First-principles data

* B2NP (P3m1, no. 156): DFT (LDA) V/N 9 Å³/atom